DFT results

Crystal  Symmetry  Case  Theory  Remark  Result
GeSnTeSe  Cm, #8  -  PBEsol  -  elastic Debye temperature θ_D 197.2 K
Ga4N2AsSb  P3m1, #156  -  MACE-MPA-0 (machine-learned potential)  -  second-order elastic constant C11 64.78 GPa; second-order elastic constant C12 20.97 GPa; second-order elastic constant C13 20.09 GPa; second-order elastic constant C33 73.73 GPa; second-order elastic constant C44 -0.33 GPa
CaMn2Sb2  P21/m  -  r2SCAN  doubtful: it relaxed to a cell whose proportions differ from the given one's by over 8%; without LO-TO splitting  highest optical phonon frequency at Γ 220 cm-1
Cu2PSe4  I-42m, #121  -  r2SCAN+rVV10+SOC  -  cell volume per atom 21.9 Å³ per atom
Mo2SiP  Pmn21, #31  -  r2SCAN+SOC  -  DOS near E_F (about ±0.2 eV) 0.543 states/eV per atom
NbInPb  Cmcm, #63  -  PET-OMAD-S (machine-learned potential)  without LO-TO splitting  highest optical phonon frequency at Γ 184 cm-1
Ga2Al4PNAs4  Cm, #8  -  PET-OMAD-S (machine-learned potential)  -  polycrystalline transverse sound velocity 3.147 km s⁻¹; elastic Debye temperature θ_D 385.0 K
Sr2ZnSe2F2  P-4m2, #115  -  WC  -  compression modulus 59 GPa
SrYCuSe3  Cmcm, #63  -  PBEsol  -  min. optical phonon freq. at Γ (imag. as negative) 44.58 cm-1
PtPbS  Pca21  -  PBEsol  -  compression modulus 118 GPa
BaCd3Sn2O8  Pm, #6  -  r2SCAN+D3(BJ)  -  average ε_∞ 4.546; direction-averaged n(0) 2.132
Nb3WSn2  Amm2  -  HSE06  without LO-TO splitting  highest optical phonon frequency at Γ 234 cm-1
TiPdPt  P63/mmc, #194  -  OFR2  -  DOS near E_F (about ±0.2 eV) 0.750 states/eV per atom
rock-salt InAs  Fm-3m  -4.5% uniaxial strain along [110], other dimensions held  HSE06  doubtful  strain energy 18.95 meV/atom
L12 NbRh3  -  -1% biaxial strain in the (111) plane  PBEsol  -  min. optical phonon freq. at Γ (imag. as negative) 152.8 cm-1
BaCa8As6  R-3, #148  -  LDA  -  directionally averaged hole effective mass (harmonic mean) 0.468 m0
Sb2O5  Fdd2, #43  +2% biaxial strain in the (001) plane  r2SCAN  -  unit cell dimension a 9.206 angstrom; unit-cell parameter b 18.62 angstrom; ⟨d_NN⟩ 1.919 angstrom
MnIrCoGe  F-43m, #216  -  LDA  -  min. optical phonon freq. at Γ (imag. as negative) 185.8 cm-1
ZrMnCoGe  F-43m, #216  -  PBEsol  -  cell volume per atom 13.3 Å³ per atom
CaMg3Se4  Pm-3m, #221  -  PET-OMAD-S (machine-learned potential)  -  polycrystalline transverse sound velocity 3.070 km s⁻¹; elastic Debye temperature θ_D 363.6 K
ZnTeO4  P2/c, #13  at 4 GPa  PET-OMat-S+D3(BJ) (machine-learned potential)  without LO-TO splitting  highest optical phonon frequency at Γ 771 cm-1
Cd4Al  Immm  -  r2SCAN  without LO-TO splitting  highest optical phonon frequency at Γ 182 cm-1
WMoRh2  P4/mmm, #123  -  PBEsol  -  computed band-gap energy 0.00 eV
Au2Ga  P63/mmc, #194  -  AM05  without LO-TO splitting  highest optical phonon frequency at Γ 179 cm-1